Calculated properties

- C₁₀H₁₂N₂O₆S₂ (P2₁/c, no. 14): r²SCAN+rVV10 n(N 2p) per atom summed over filled states 3.8, VBM-referenced center of mass of the occupied N 2p partial DOS -8.68 eV, n(S 3p) per atom summed over filled states 1.5, VBM-referenced center of mass of the occupied S 3p partial DOS -7.16 eV
- RbSbCl₄ (P2₁/c, no. 14): r²SCAN+rVV10 n(Rb 4p) per atom summed over filled states 6.0, VBM-referenced center of mass of the occupied Rb 4p partial DOS -8.87 eV, n(Sb 5s) per atom summed over filled states 1.9, VBM-referenced center of mass of the occupied Sb 5s partial DOS -6.92 eV, n(Sb 5p) per atom summed over filled states 2.0, n(Cl 3p) per atom summed over filled states 5.5